Simulation summary

Formula, Space group, System, Method, Result
tungsten chromium phosphide WCrP₂, Pmc2₁, -, DFT-r2SCAN, B_0 149 GPa
hafnium zinc germanide HfZnGe, P4/nmm, -, DFT-r2SCAN, DOS at the Fermi level 0.40 per eV per atom
lanthanum copper oxide La₂CuO₄, Cmce, -, DFT-r2SCAN, La 5d orbital occupancy per atom 1.2; band center ε_5d − E_VBM of occupied La states -3.46 eV; La 4f orbital occupancy per atom 0.2; band center ε_4f − E_VBM of occupied La states -2.56 eV; Cu 3d orbital occupancy per atom 9.2; band center ε_3d − E_VBM of occupied Cu states -2.49 eV
C₁₃H₁₂AgN₃O₃, P1̄, -, r2SCAN+rVV10, electron effective mass m_e* at 3° to [011] 2.2 m0; electron effective mass m_e* at 8° to [11̄1] 16 m0; electron effective mass m_e* at 23° to [110] 30 m0
nickel manganese tantalum oxide NiMnTaO₆, P4₂nm, -, r2SCAN+U, density of states at the Fermi level with spin-orbit coupling 0.05 per eV per atom
Zr10Bi3Sb3, P-62m, 121Sb Mössbauer spectrum, DFT-r2SCAN, Sb Mössbauer isomer shift with respect to InSb 2.00 mm/s; Sb quadrupole coupling constant -4.03 mm/s; principal component of the electric field gradient at the antimony site 9.19 ×10²¹ V/m²; η_Q(Sb) 0.66
Cs₂CaAg₂(SCN)₆·2H₂O, P2₁/c, -, r2SCAN+rVV10 shifted to the HSE06 gap, refractive index for 589 nm light polarised at an angle of 34° to the a-axis 1.73; n at 589 nm along the indicatrix axis 30° from the crystallographic c axis 1.92; b-axis refractive index at 589 nm 2.01
La₂GeS, I4₁/amd, -, DFT-HSE06, calculated bandgap energy 0.0 eV